Computed values

Q: What does r²SCAN+rVV10 give for monoclinic Ba2ZnO3 (001) on tetragonal Rb2HgO2 (001)?
A: The work of separation (WoS) is 0.551 J m-2, the shortest nearest-neighbour distance across the interface is 2.62 Å and the interface dipole Δ is 2.16 eV.

Q: What does DFT (r2SCAN) give for an a-Y0.6P0.4O1.9 gate dielectric on 4H-SiC (remark: a learned potential made the glass)?
A: The density ρ of the insulating film is 3.87 g/cc and the optical dielectric constant of the insulator is 2.96.

Q: What does r²SCAN+rVV10 with HSE06 band edges give for Fm-3m Fe3Si(110) on Pnma GdGaO3(001) (remark: this method failed a lab check: a barrier's change between two metals on one substrate; 4f levels left out)?
A: The n-SBH is 2.12 eV and the p-SBH is 3.70 eV.

Task: estimate the r²SCAN+rVV10 result for orthorhombic Sr2Nb2O7 (010) on cubic Si (110), fit 2.
Answer: work of separation (WoS) 1.32 J m-2, shortest nearest-neighbour distance across the interface 1.72 Å and interface dipole Δ -1.10 eV